DFT results

Crystal & System & Functional & Remark & Mean initial-state O 1s core-level shift (CLS) in binding energy vs. the same atoms without the defect [eV] \\
\hline
amorphous InGaZnO4 cooled from the melt at 3 K/ps & 13 O atoms (those within 4 Å of the defect) at an O vacancy (charge 0; the missing O was bonded to 1 In, 1 Ga and 2 Zn; nearest metals In at 1.5 Å, Ga at 1.8 Å, Zn at 2.2 Å, Zn at 2.7 Å and Ga at 3.5 Å) & r2SCAN meta-GGA & not checked against measurements; a learned potential made the glass; includes a lasting rearrangement of the glass & 0.12 \\